In experiments on InN (P63mc), the band gap is 0.7 eV (300 K, direct). At the r²SCAN50 level, indium mononitride (P6_3/mmc) shows a theoretical band gap of 2.93 eV.
At the LDA level, ScPd6Te (P4/mmm) shows a theoretical band gap of 0.00 eV.